First-principles data

With PW91, we obtain for the (1 1 0) NbC surface in F4̄3m, no. 216 (6.8 Å film) (remark: doubtful: it includes the strain energy of another functional's geometry) a surface energy of 1.91 J/m2. Experiment gives NbC (Fm-3m) a mean surface energy of 2.35 J/m². With PBEsol, we obtain for the (11-20) surface of BaCd2P2 in P-3m1 (6.7 Å film) (remark: doubtful: it includes the strain energy of another functional's geometry) a surface energy of 0.69 J/m2. With MACE-MPA-0 (machine-learned potential), we obtain for the (1 0 0) NaYBi surface in I4/mmm, no. 139 (6.7 Å film) a surface energy of 0.64 J/m2. Calculations on the (110) surface of MnZn in Pm-3m (8.3 Å film) with PBEsol yield a surface energy of 1.86 J/m2. With PBE, we obtain for the (1 0 0) InGa₄P₅ surface in Imm2, no. 44 (4.0 Å film) a surface energy of 0.53 J/m2. Calculations on the (0001) Ti₃S₄ surface in P6₃/m, no. 176 (6.7 Å film) with PBEsol yield a surface energy of 1.08 J/m2. With LDA, we obtain for the (112̄0) GaAlN₂ surface in R3m, no. 160 (7.9 Å film) (remark: doubtful: it includes the strain energy of another functional's geometry) a surface energy of 2.42 J/m2. With PBE+D3, we obtain for the (11-20) surface of HgCd2S2Se in P3m1 (8.4 Å film) (remark: doubtful: it includes the strain energy of another functional's geometry) a surface energy of 0.44 J/m2. With PBE, we obtain for the (11-20) surface of Ga5PAs4 in R3m (6.0 Å film) a surface energy of 0.62 J/m2. With PBE, we obtain for the (1 1 0) full-Heusler NbFe₂Al surface (6.3 Å film) (remark: doubtful) a surface energy of 2.62 J/m2. Calculations on the (0 0 1) Hf₃CN₂ surface in Immm, no. 71 (19.3 Å film) with r2SCAN yield a surface energy of 2.71 J/m2. Calculations on the (0 1 0) MnP-type NiGe surface (6.9 Å film) with LDA (remark: doubtful: it includes the strain energy of another functional's geometry) yield a surface energy of 1.83 J/m2. With LDA, we obtain for the (0 0 1) Co₂NiCu₂ surface in Immm, no. 71 (18.6 Å film) (remark: doubtful: it includes the strain energy of another functional's geometry) a surface energy of 3.88 J/m2. Calculations on the (112̄0) TiSiC₂ surface in P3m1, no. 156 (9.7 Å film) with PW91 (remark: doubtful: it includes the strain energy of another functional's geometry) yield a surface energy of 1.83 J/m2. Calculations on the (112̄0) MgPbCSe surface in R3m, no. 160 (5.9 Å film) with vdW-DF-C09 (remark: doubtful: it includes the strain energy of another functional's geometry) yield a surface energy of -0.31 J/m2. With PBE, we obtain for the (101) surface of FeGe2 in I4/mcm (5.6 Å film) (remark: not the ground state; doubtful: it includes the strain energy of another functional's geometry) a surface energy of 1.04 J/m2. With PET-OMat-S (machine-learned potential), we obtain for the (0 1 0) LiBeBO₃ surface in P1̄, no. 2 (4.0 Å film) a surface energy of 1.18 J/m2. Calculations on the (112̄0) CuPt-ordered In₂PAs surface (6.3 Å film) with PBE (remark: doubtful: it includes the strain energy of another functional's geometry) yield a surface energy of 0.55 J/m2. Calculations on the (1 1 0) HfTi₂N₃ surface in I4/mmm, no. 139 (6.5 Å film) with r2SCAN (remark: doubtful: it includes the strain energy of another functional's geometry) yield a surface energy of 1.50 J/m2. Calculations on the (0 1 0) AgCuAl surface in Imm2, no. 44 (7.9 Å film) with PBE (remark: doubtful: it includes the strain energy of another functional's geometry) yield a surface energy of 1.41 J/m2. Calculations on the (112̄0) In₂GaAlP₄ surface in P3m1, no. 156 (4.0 Å film) with PET-MAD-S 1.6+D3(BJ) (machine-learned potential) yield a surface energy of 0.73 J/m2. Calculations on the (1 1 0) HfTaNbC₃ surface in I4mm, no. 107 (4.5 Å film) with PET-OMat-S (machine-learned potential) yield a surface energy of 1.53 J/m2. With PBEsol, we obtain for the (1 0 1) BaCo₂As₂ surface in I4/mmm, no. 139 (7.4 Å film) a surface energy of 0.99 J/m2. With PBEsol+D3, we obtain for the (112̄0) InGaSb₂ surface in P3m1, no. 156 (9.1 Å film) a surface energy of 0.55 J/m2. Calculations on the (1 1 0) Cs₃BrI₂ surface in P4/mmm, no. 123 (6.3 Å film) with LDA (remark: doubtful: it includes the strain energy of another functional's geometry) yield a surface energy of 0.18 J/m2. With PBE+D3(BJ), we obtain for the (1 1 1) MgCd₃ surface in Pm3̄m, no. 221 (10.3 Å film) (remark: doubtful: it includes the strain energy of another functional's geometry) a surface energy of 0.76 J/m2. With PET-OMat-S (machine-learned potential), we obtain for the (010) surface of SnSiO4 in Cmmm (6.4 Å film) a surface energy of 0.89 J/m2. Calculations on the (101̄0) PtAu surface in R3̄m, no. 166 (5.7 Å film) with PET-MAD-S 1.6 (machine-learned potential) yield a surface energy of 1.43 J/m2. Calculations on the (1 0 0) Pd₂TeSe₃ surface in P2₁, no. 4 (12.1 Å film) with SevenNet-l3i5 (machine-learned potential) yield a surface energy of 0.23 J/m2. With SevenNet-0 (machine-learned potential), we obtain for the (001) surface of GdB12 in Fm-3m (7.5 Å film) a surface energy of 2.40 J/m2. With MACE-MPA-0 (machine-learned potential), we obtain for the (11-20) surface of Ga2CO in P3m1 (6.7 Å film) a surface energy of 0.78 J/m2. With PET-MAD-S 1.6 (machine-learned potential), we obtain for the (0 0 1) fcc Rh surface (3.8 Å film) a surface energy of 2.67 J/m2.